| Formula | Symmetry | Functional | Result | measured |
|---|---|---|---|---|
| CoFe | R-3m | DFT-LDA | density of states within about 0.4 eV of the Fermi level 1.084 states/eV per atom; spin polarisation near the Fermi level -66.77 %; largest spin moment on one atom 2.577 μB | CoFe (Pm-3m): ordered moment = 2.9 μB (for Fe, ordered alloy, neutron diffraction and magnetometer) |
| MgPb3S4 | P3m1 | EV93 | hole mass (harmonic mean over directions) 0.980 m_e | - |